Calculated properties

compound  case  functional  remark  reaction energy (each species adsorbed separately) [eV]
the reaction HCOOH* → COOH* + H* on Mo(110) precovered with 2.9 (CH3)3CN per nm²  1.75 nm² cell  r²SCAN+rVV10//rev-vdW-DF2  not checked against measurements  -0.79